{"formula": "CuIrO2", "sg": "P63/mmc", "case": "temperature: 300, grain: 50", "xc": "Boltzmann equation in PET-MAD, on a structure that the potential relaxed and DFT didn't", "average lattice thermal conductivity at 300 K for a grain size of 50 nm (BTE, machine-learning potential) [W/(m·K)]": 10.81}
{"formula": "LiGaGeO4", "sg": "P4122, tetragonal", "xc": "HSE06", "calculated band gap [eV]": 4.80}
{"formula": "Th2S3-type Ti2O3", "sg": "Pnma", "xc": "harmonic phonons (r2SCAN+U, with PBEsol+U's Born charges)", "lowest ω_opt(Γ) (r2SCAN+U, < 0 if imaginary) [cm^-1]": 169, "highest Γ-point phonon frequency without LO-TO splitting (r2SCAN+U) [cm^-1]": 687, "minimum phonon frequency over cell-doubling q-points calculated with r2SCAN+U (negative values indicate imaginary modes) [cm^-1]": 100, "largest imaginary phonon frequency (r2SCAN+U, reported as negative, 0 if none) [cm^-1]": 0, "highest lattice vibrational frequency from r2SCAN with a Hubbard U correction [cm^-1]": 694, "r²SCAN+U mean phonon frequency ⟨ω⟩ [cm^-1]": 396, "lab value": "Ti2O3 (R-3c): highest zone-centre phonon = 567 cm⁻¹ (298 K, Eg mode, Raman)"}
{"formula": "NaCaPbInSe4", "sg": "C2/c, monoclinic", "xc": "r²SCAN", "ε_∞": 9.95, "lowest optic-mode frequency ω_opt,min [cm^-1]": 21, "top of the phonon spectrum at Γ with the LO–TO correction applied [cm^-1]": 232, "⟨Z*⟩(In) [e]": 5.12, "greatest of the three principal refractive indices": 3.20}
{"formula": "AgCdTiNbO6", "sg": "R3, rhombohedral", "xc": "HSE06", "mean atomic volume [Å^3/atom]": 11.8}
{"formula": "CdTe3", "sg": "Cc, monoclinic", "xc": "r2SCAN+rVV10", "decomposition energy ΔE_d (compound minus competing phases) [meV atom⁻¹]": 91}
{"formula": "BeZnC", "sg": "F-43m", "xc": "HSE06 with spin-orbit coupling where it matters, over all directions", "CBM effective mass [m_e]": 0.34}
{"formula": "Dy7ScMo6O30", "sg": "R-3, rhombohedral", "case": "NM calculation", "xc": "r2SCAN+U", "formation energy from the elements [eV atom⁻¹]": -2.93}
{"formula": "Sr2Ag4Nb3O10", "sg": "Cmmm, orthorhombic", "xc": "r2SCAN+rVV10, from the optical spectrum", "intraband plasma energy ħω_p [eV]": 3.09}
{"formula": "strontium thioindate", "sg": "Fddd, orthorhombic", "xc": "HSE06", "calculated E_g (direct) [eV]": 3.26, "mass density [g/cm³]": 4.01, "decomposition energy ΔE_d (compound minus competing phases) [meV atom⁻¹]": -54}
{"formula": "ZrTi2Mo", "sg": "Fm-3m, cubic", "xc": "r²SCAN", "mass density [g/cm³]": 6.57, "decomposition energy ΔE_d (compound minus competing phases) [meV atom⁻¹]": 159, "cohesive energy [eV atom⁻¹]": 5.06, "DOS at E_F [per eV per atom]": 1.25}
{"formula": "CdI2-type germanium disulphide", "case": "(0001) slab", "xc": "r2SCAN+rVV10", "valence band maximum below the vacuum level [eV]": 6.70}
{"formula": "ZnAs2Cl2", "sg": "R-3m, rhombohedral", "xc": "Meep, on r2SCAN with the gap of HSE06", "extinction ratio of the wire-grid polariser at a wavelength of 193 nm [dB]": 33.3, "optical transmission through the wire-grid polarizer (WGP) at 193 nm [%]": 27}
{"formula": "β-lead(II) tellurite", "case": "temperature: 300", "xc": "Boltzmann equation in r2SCAN", "average lattice thermal conductivity at 300 K (r2SCAN) [W/(m·K)]": 0.71, "κ_lat along the lowest-conductivity axis (T = 300 K, BTE, r²SCAN) [W/(m·K)]": 0.69, "lattice thermal conductivity anisotropy ratio κ_max/κ_min at 300 K (BTE, r2SCAN)": 1.08, "average relative linewidth ⟨Γ/ω⟩ at 300 K from the r2SCAN phonon Boltzmann equation [%]": 6.75, "ratio of coherence conductivity κ_c to total lattice thermal conductivity κ_L at 300 K (BTE with the r2SCAN functional) [%]": 41.62}
{"formula": "LiMg", "sg": "Fd-3m, cubic", "case": "spin-orbit: if heavy", "xc": "anisotropic Eliashberg theory in r2SCAN", "T_c (anisotropic Eliashberg, r2SCAN, any SOC correction included) [K]": 0.0}
{"formula": "Sr8Mg2NiPt", "sg": "Imm2, orthorhombic", "xc": "r²SCAN", "modulus of rigidity [GPa]": 10, "E [GPa]": 26}